Simulation summary

PBE predicts that K2NaSb in P6/mmm has a net spin moment of 0.00 μ_B/atom. r2SCAN gives Ga3 V1 Zr2 in No. 194 a net spin moment of 0.34 μ_B/atom.